DFT results

Q: What does optB88-vdW//rev-vdW-DF2 give for the reaction MoCl4(g) + 4 BH3(g) → Mo(s) + 4 BH2Cl(g) + 2 H2(g) (remark: this method missed its lab check, putting depositions too far uphill)?
A: The ΔE_el for the reaction is -3.02 eV, the free energy change of the reaction at 200 °C, 1 bar of each gas is -3.58 eV, the free energy change of the reaction at 300 °C, 1 bar of each gas is -3.68 eV and the free energy change of the reaction at 400 °C, 1 bar of each gas is -3.78 eV.

Q: What does rev-vdW-DF2 give for the reaction Al(C2H5)3(g) + 1/4 [CuCl]4(g) → Cu(s) + Al(C2H5)2Cl(g) + 1/2 C2H4(g) + 1/2 C2H6(g) (remark: this method missed its lab check, putting depositions too far uphill)?
A: The ΔE_el for the reaction is -1.28 eV, the free energy change of the reaction at 200 °C, 1 bar of each gas is -1.71 eV, the free energy change of the reaction at 300 °C, 1 bar of each gas is -1.80 eV and the free energy change of the reaction at 400 °C, 1 bar of each gas is -1.89 eV.

Task: estimate the r²SCAN+rVV10//rev-vdW-DF2 result for the reaction Rh(C2H4)2(acac)(g) + 8 N2O(g) → Rh(s) + 2 C2H4(g) + 5 CO2(g) + 7/2 H2(g) + 8 N2(g) (acac: acetylacetonate) (remark: this method missed its lab check, putting depositions too far uphill).
Answer: ΔE_el for the reaction -17.47 eV, free energy change of the reaction at 200 °C, 1 bar of each gas -24.94 eV, free energy change of the reaction at 300 °C, 1 bar of each gas -26.26 eV and free energy change of the reaction at 400 °C, 1 bar of each gas -27.59 eV

Q: What does RPBE//rev-vdW-DF2 give for the reaction 4 [Al(N(CH3)2)3]2(g) + Ta(CH3)3Cl2(g) → Al3Ta(s) + 3 Al(N(CH3)2)2(CH3)(g) + 2 Al(N(CH3)2)2Cl(g) + 7 HN(CH3)2(g) + 7 CH3NCH2(g) (remark: this method missed its lab check, putting depositions too far uphill)?
A: The ΔE_el for the reaction is 9.18 eV, the free energy change of the reaction at 200 °C, 1 bar of each gas is -3.68 eV, the free energy change of the reaction at 300 °C, 1 bar of each gas is -6.17 eV and the free energy change of the reaction at 400 °C, 1 bar of each gas is -8.63 eV.

Task: estimate the rev-vdW-DF2 result for the reaction [RuCl2(CO)3]2(g) + 5/3 Si3H8(g) → Ru2Si3(s) + 2 SiCl2(g) + 6 CO(g) + 20/3 H2(g) (remark: this method missed its lab check, putting depositions too far uphill).
Answer: ΔE_el for the reaction 2.06 eV, free energy change of the reaction at 200 °C, 1 bar of each gas -6.02 eV, free energy change of the reaction at 300 °C, 1 bar of each gas -7.54 eV and free energy change of the reaction at 400 °C, 1 bar of each gas -9.05 eV

Q: What does optB88-vdW//rev-vdW-DF2 give for the reaction TiBr4(g) + 4 SiH2Cl2(g) → TiSi2(s) + 2 SiBr2(g) + 8 HCl(g) (remark: this method missed its lab check, putting depositions too far uphill)?
A: The ΔE_el for the reaction is 9.51 eV, the free energy change of the reaction at 200 °C, 1 bar of each gas is 6.18 eV, the free energy change of the reaction at 300 °C, 1 bar of each gas is 5.53 eV and the free energy change of the reaction at 400 °C, 1 bar of each gas is 4.88 eV.

Task: estimate the rev-vdW-DF2 result for the reaction 1/3 Ru(s) + RuH2(PF3)4(g) → 2/3 Ru2P(s) + 10/3 PF3(g) + 2 HF(g) (remark: this method missed its lab check, putting depositions too far uphill).
Answer: ΔE_el for the reaction 2.17 eV, free energy change of the reaction at 200 °C, 1 bar of each gas -1.12 eV, free energy change of the reaction at 300 °C, 1 bar of each gas -1.77 eV and free energy change of the reaction at 400 °C, 1 bar of each gas -2.41 eV

Q: What does RPBE//rev-vdW-DF2 give for the reaction 2 NiAl(s) + Al(CH3)3(g) → Ni2Al3(s) + 3/4 C(s) + 9/4 CH4(g) (remark: this method missed its lab check, putting depositions too far uphill)?
A: The ΔE_el for the reaction is -1.58 eV, the free energy change of the reaction at 200 °C, 1 bar of each gas is -1.86 eV, the free energy change of the reaction at 300 °C, 1 bar of each gas is -1.92 eV and the free energy change of the reaction at 400 °C, 1 bar of each gas is -1.98 eV.

Task: estimate the optB88-vdW//rev-vdW-DF2 result for the reaction Co(CO)3(NO)(g) + 9/2 SiH2I2(g) → CoSi2(s) + 5/2 SiI2(g) + 3 CO(g) + NH3(g) + H2O(g) + 4 HI(g) (remark: this method missed its lab check, putting depositions too far uphill).
Answer: ΔE_el for the reaction 4.03 eV, free energy change of the reaction at 200 °C, 1 bar of each gas 0.15 eV, free energy change of the reaction at 300 °C, 1 bar of each gas -0.65 eV and free energy change of the reaction at 400 °C, 1 bar of each gas -1.44 eV

Q: What does optB88-vdW//rev-vdW-DF2 give for the reaction MoI4(g) + 3 SiH3CH3(g) → MoSi2(s) + SiI4(g) + 9/2 H2(g) + 3 CH3(g) (remark: this method missed its lab check, putting depositions too far uphill)?
A: The ΔE_el for the reaction is 3.67 eV, the free energy change of the reaction at 200 °C, 1 bar of each gas is 0.85 eV, the free energy change of the reaction at 300 °C, 1 bar of each gas is 0.36 eV and the free energy change of the reaction at 400 °C, 1 bar of each gas is -0.14 eV.

Q: What does optB88-vdW//rev-vdW-DF2 give for the reaction 6 Al(N(CH3)2)3(g) + 1/2 [ScCl3]2(g) → Al3Sc(s) + 3 AlCl(g) + 18 CH3NCH2(g) + 9 H2(g) (remark: this method missed its lab check, putting depositions too far uphill)?
A: The ΔE_el for the reaction is 31.31 eV, the free energy change of the reaction at 200 °C, 1 bar of each gas is 11.15 eV, the free energy change of the reaction at 300 °C, 1 bar of each gas is 7.63 eV and the free energy change of the reaction at 400 °C, 1 bar of each gas is 4.11 eV.

Q: What does r²SCAN+rVV10//rev-vdW-DF2 give for the reaction 4 Zn(C2H5)2(g) + RuCl4(g) → Ru(s) + 4 Zn(C2H5)Cl(g) + 4 C2H4(g) + 2 H2(g) (remark: this method missed its lab check, putting depositions too far uphill)?
A: The ΔE_el for the reaction is -2.13 eV, the free energy change of the reaction at 200 °C, 1 bar of each gas is -5.86 eV, the free energy change of the reaction at 300 °C, 1 bar of each gas is -6.52 eV and the free energy change of the reaction at 400 °C, 1 bar of each gas is -7.18 eV.

Q: What does optB88-vdW//rev-vdW-DF2 give for the reaction 3 NiSi(s) + Si3H8(g) → 3 NiSi2(s) + 4 H2(g) (remark: not checked against measurements)?
A: The ΔE_el for the reaction is -0.44 eV, the free energy change of the reaction at 200 °C, 1 bar of each gas is -1.91 eV, the free energy change of the reaction at 300 °C, 1 bar of each gas is -2.18 eV and the free energy change of the reaction at 400 °C, 1 bar of each gas is -2.46 eV.

Q: What does rev-vdW-DF2 give for the reaction NiCp2(g) + 1/3 Si3H8(g) → NiSi(s) + 2 CpH(g) + 1/3 H2(g) (remark: this method missed its lab check, putting depositions too far uphill)?
A: The ΔE_el for the reaction is -2.18 eV, the free energy change of the reaction at 200 °C, 1 bar of each gas is -2.64 eV, the free energy change of the reaction at 300 °C, 1 bar of each gas is -2.75 eV and the free energy change of the reaction at 400 °C, 1 bar of each gas is -2.86 eV.

Q: What does r²SCAN+rVV10//rev-vdW-DF2 give for the reaction 1/2 [RuF5]2(g) + 9/2 SiH3Cl(g) → RuSi(s) + 5/4 SiF4(g) + 9/4 SiCl2(g) + 27/4 H2(g) (remark: this method missed its lab check, putting depositions too far uphill)?
A: The ΔE_el for the reaction is -7.64 eV, the free energy change of the reaction at 200 °C, 1 bar of each gas is -10.85 eV, the free energy change of the reaction at 300 °C, 1 bar of each gas is -11.45 eV and the free energy change of the reaction at 400 °C, 1 bar of each gas is -12.06 eV.

Task: estimate the RPBE//rev-vdW-DF2 result for the reaction 31 Ni(tmeda)Cl2(g) + 6 Si2Cl6(g) + 49 H2(g) → Ni31Si12(s) + 31 tmeda(g) + 98 HCl(g) (tmeda: tetramethylethylenediamine) (remark: this method missed its lab check, putting depositions too far uphill).
Answer: ΔE_el for the reaction 14.07 eV, free energy change of the reaction at 200 °C, 1 bar of each gas -25.78 eV, free energy change of the reaction at 300 °C, 1 bar of each gas -33.41 eV and free energy change of the reaction at 400 °C, 1 bar of each gas -40.96 eV